At the r²SCAN+rVV10 level, antipolar Pbca HfO₂ co-doped with 3.12% Gd and 3.12% Sc on the cation sublattice and charge-compensated by 1.56% vacancies on the O sublattice (zero external stress, random alloy modelled by one Hf₃₀GdScO₆₃ SQS) (remark: not checked against measurements; 4f levels left out) shows a calculated energy band gap (counting any defect levels) of 4.4 eV. At the hybrid DFT (HSE06) level, an As substitutional on O in baddeleyite-type hafnia (charge +2, spin 1/2, on the O site with 3 Hf at a mean 2.08 Å, about C1 symmetry, nucleus: O with 3 Hf at 2.09 to 2.21 Å and 1 As at 2.25 Å, 2.25 Å from the atom with the most spin) (remark: this charge is never the stable one) shows a ¹⁷O A-tensor eigenvalue of smallest magnitude of -11.7 MHz, an intermediate-magnitude principal value of the ¹⁷O hyperfine tensor of -12.4 MHz, a ¹⁷O A-tensor eigenvalue of largest magnitude of -39.6 MHz and a core-polarization contribution to the ¹⁷O isotropic hyperfine coupling constant of 7.17 MHz. At the rev-vdW-DF2 level, the surface reaction SiF₃N(CH₃)₂_ads → N(CH₃)₂_ads + SiF₃_ads on TaSi₂(101̄2), Si termination (remark: not checked against measurements) shows a surface reaction energy ΔE, each adsorbate in its own cell of -0.70 eV. According to PBE0-D3(BJ)//ωB97X-D3(BJ), the gas-phase dissociative ionization e⁻ + Co(acac) → Co + acac⁺ (rearranged) + 2 e⁻ (acac: acetylacetonato) (remark: not checked against measurements) has an Eth (thermochemical, 0 K) of 12.03 eV. Measurements on VSi2 (P6222) find a work function of 3.2 eV (298 K). At the r²SCAN+rVV10//rev-vdW-DF2 level, hexagonal vanadium disilicide(112̄1) (space group P6₂22, No. 180) (outer planes as cut: VSi2/VSi2/VSi/Si at depths of 0.0/0.4/0.7/0.8 Å) (remark: not checked against measurements) shows a work function φ of 4.5 eV. According to ωB97M-V//r²SCAN+rVV10, NEt3 adsorbed on β-Si3N4(0001) with 6.0 F and 6.0 NH per nm² (adsorbed without dissociation, 0.67/nm²) (remark: not checked against measurements) has an adsorption energy E_ads (negative = exothermic) of -0.70 eV. According to scalar-relativistic LDA, an isolated system of one neutral hydrogen atom and one neutral tantalum atom (lowest-lying state found, central collision (b = 0), energy in the centre-of-mass frame) (remark: not checked against measurements) has a r_min at 300 eV of 0.3665 Å, a r_min at 1000 eV of 0.2217 Å and a r_min at 3000 eV of 0.128 Å. At the RPBE//rev-vdW-DF2 level, the reaction MoHCp2* → MoCp2* + H* on Mo(110) (remark: this method puts whole depositions too far uphill) shows a surface reaction energy ΔE, each adsorbate in its own cell of -0.11 eV. At the ωB97M-V//ωB97X-D3(BJ) level, the gas-phase dissociative electron attachment e⁻ + TaCl(OMe) → Ta(OMe) + Cl⁻ (remark: not checked against measurements; a ground state's spin is unsure; spin-contaminated) shows an Eth (thermochemical, 0 K) of 1.83 eV. According to HSE06 on r²SCAN geometries, an O atom (bonded to 1 In, 1 Ga and 2 Zn; 3.20 Å from the defect) at an O vacancy holding one H (charge -1; as H on metal; the missing O was bonded to 1 In, 2 Ga and 1 Zn; nearest metals Zn at 1.5 Å, Ga at 1.8 Å, Ga at 2.1 Å, Zn at 2.6 Å and In at 3.6 Å) in non-crystalline In–Ga–Zn oxide with [In]:[Ga]:[Zn] = 2:3:1 (remark: such values missed their lab check; a learned potential made the glass; metals trap two of the electrons, and in HSE06 such forms are almost never as stable as charge +1) has a NQCC C_Q for ¹⁷O of 4.71 MHz. According to transition-state theory on ωB97M-V//PBE0-D3(BJ), the gas-phase reaction B(iPr)3 → BH(iPr)2 + propene (remark: not checked against measurements) has a base-10 logarithm of the high-pressure limiting rate constant (in s⁻¹) at 200 °C of -2.0, a base-10 logarithm of the high-pressure limiting rate constant (in s⁻¹) at 300 °C of 0.6 and a base-10 logarithm of the high-pressure limiting rate constant (in s⁻¹) at 400 °C of 2.5. At the harmonic transition-state theory on RPBE//rev-vdW-DF2 level, scission of surface-bound SiF(CH₃)₂ into surface-bound SiFCH₃ and CH₃ on W(110) shows a log10 k_fwd (s⁻¹) at 200 °C of 6.5, a log10 k_fwd (s⁻¹) at 300 °C of 7.6, a log10 k_fwd (s⁻¹) at 400 °C of 8.4 and a lg(k_rev/s⁻¹) at 300 °C, site-normalised, unit coverages of 4.0. According to DFT (r2SCAN), the Ta interstitial in monoclinic gallium aluminum nitride GaAl₇N₈ (space group Cm, No. 8) (ordered alloy) has a dNN(Ta–N) at q = +5 of 1.97 Å, a dNN(Ta–N) at q = +3 of 2.08 Å, a dNN(Ta–N) at q = +1 of 2.19 Å, a dNN(Ta–N) at q = 0 of 2.02 Å and a dNN(Ta–N) at q = -1 of 2.07 Å. According to HISS + transition-state theory with r²SCAN prefactors, interstitial H in amorphous In-Ga-Zn oxide (In:Ga:Zn = 1:2:1) (remark: a learned potential made the glass; the activation energy is too high, to judge by measurements) has a sample-to-sample standard deviation of the diffusion activation energy, charge +1, 100–400 °C of 0.17 eV. According to r²SCAN+rVV10, AlN:Ca,Zr (8.33 and 8.33 cat%, respectively), layered hexagonal structure with the layers fixed flat (zero external stress, random alloy modelled by one Al₄₀Ca₄Zr₄N₄₈ SQS) (remark: not checked against measurements) has an a lattice parameter of 3.381 Å and a unit-cell edge c of 4.303 Å. According to r²SCAN+rVV10, the reaction P-O + NH3 → P-NH2 + H-O of one molecule with one P-O bond in Si₂₈B₆P₄O₇₅ glass (a borophosphosilicate with Si, B and P in the atomic proportions 14:3:2) (for a representative 1.58 Å bond between the P under attack (bound to 4 O) and the leaving-group O (bound to 1 B and 1 P, bond angle 140°)) (remark: this method missed its lab check on reaction energies; the glass is a bond-switching model; other bonds change too) has a reaction free energy ΔG (T = 25 °C, p = 1 bar for each gas) of 0.37 eV, a reaction free energy ΔG (T = 400 °C, p = 1 bar for each gas) of 0.97 eV and a reaction free energy ΔG (T = 900 °C, p = 1 bar for each gas) of 1.71 eV. According to rev-vdW-DF2, the conversion of H₂O* + O* into 2 OH* on the Co(0001) slab (remark: this method missed its lab check; a lower minimum lies just before the saddle) has an activation barrier from reactants adsorbed at infinite separation of 0.29 eV. According to r²SCAN+rVV10, the reaction Hf(NEtMe)4 → C12H31HfN4* + H* (by C-H scission; Hf(NEtMe)4 = tetrakis(ethylmethylamido)hafnium) at a full inhibitor layer of butanethiol (bound by BuSH → C4H9S* + ½ H2; 5.7 per nm²), less one molecule per cell, on pristine Ru(0001) (1.57 nm² of surface per supercell) has a transition-state C–H distance (reacting atoms) of 1.71 Å, a transition-state H–Ru distance (reacting atoms) of 1.69 Å and a transition-state C–Ru distance (reacting atoms) of 2.42 Å. According to ωB97M-V//ωB97X-D3(BJ), gaseous RhH(CO)⁻ (anion of: carbonylhydridorhodium) has a spin multiplicity of the ground state of 2. At the optB86b-vdW level, a stack of α-In2Se3-type Ga2Se3 (fourfold side down), α-In2Se3-type Ga2Se3 (fourfold side down) and α-In2Se3-type Ga2Se3 (fourfold side up) (bottom to top) in AbBcA BaAcB AcBbA stacking (stacking order: bottom → top, anions: uppercase) (remark: not checked against measurements; rough, as the gap is nearly or fully closed) shows a calculated energy band gap of 0.1 eV. According to r²SCAN+rVV10, vacancy-compensated Bi-doped Pca2₁ Hf₀.₅Zr₀.₅O₂, Bi on 18.8% of cation sites and vacancies on 4.69% of O sites (zero external stress, random alloy modelled by one Hf₁₃Zr₁₃Bi₆O₆₁ SQS) has an average dynamical charge of Bi, Born (transverse) of 4.59 e, an average dynamical charge of Hf, Born (transverse) of 5.32 e, an average dynamical charge of Zr, Born (transverse) of 5.35 e and an average dynamical charge of O, Born (transverse) of -2.73 e. According to r²SCAN+rVV10, interstitial N in zinc-blende GaSb (space group F-43m) has a dNN(N–Ga) at q = 0 of 1.88 Å and a dNN(N–Ga) at q = -1 of 1.87 Å. According to B3LYP-D4/C-PCM, the intermediate in the aqueous cleavage of the Si-F bond of Si(SiH3)3-F (a cluster model of silicon after a halogen's etch) by OH⁻ (2 further explicit waters, etchant at 1 mol/L, associative path; at this point: adduct) has a length of the Si–F bond to the leaving group of 2.100 Å, a Si–O distance to the incoming group of 1.770 Å and an angle between the newly formed bond and the leaving-group bond of 177 °. According to DFT (LDA), polar orthorhombic (Pca21) Hf0.5Zr0.5O2 with Al on 12.5% of the cation sites, Ti on 6.25% of the cation sites and compensating vacancies on 3.12% of the O sites (stress-free, one quasi-random Hf13Zr13Al4Ti2O62 cell, single domain, axis 1 the long one and 3 along the polarization as counted from fluorite) (remark: not checked against measurements; a more distorted form of the stress-free polar phase is lower) has a C44 of 69 GPa, a C55 of 55 GPa and a C66 of 67 GPa.